1. La4Ir3 in I-43d: r²SCAN states at the Fermi level 0.67 per eV per atom
2. La$_2$TiPt$_3$Ga$_4$ in P-4m2: r²SCAN width of hyperbolic range 0.00 eV, mean interband ε2 from 800 to 2500 nm 36